At the r2SCAN molecular dynamics level, the recoil ejection of HfF from the surface of m-HfO<sub>2</sub>(-111) bearing 2.3 nm⁻² terminal and 2.3 nm⁻² bridging OH, then with F substituted for OH at 3.1 nm⁻² (kick along the outward normal to the entire HfF group with the ligands it shares with neighbours, 6 Hf–O and 1 F–Hf surface bonds, Hf 2.01 Å beneath the top atom, cell area 1.31 nm², 0 K) (remark: not checked against measurements) shows an estimated outward translational kinetic energy of emitted HfFO(OH) far from the surface, given a recoil of 20.96 eV of 0.67 eV, an estimated outward translational kinetic energy of emitted HfFO(OH) far from the surface, given a recoil of 23.25 eV of 2.13 eV, an estimated outward translational kinetic energy of emitted HfFO(OH) far from the surface, given a recoil of 30.02 eV of 5.18 eV and an estimated outward translational kinetic energy of emitted HfFO(OH) far from the surface, given a recoil of 33.65 eV of 5.74 eV.